DFT results

[DFT (r2SCAN)] hexagonal YInAl (P-6m2): ρλ product along the least favorable axis = 21.4 ×10⁻¹⁶ Ω m²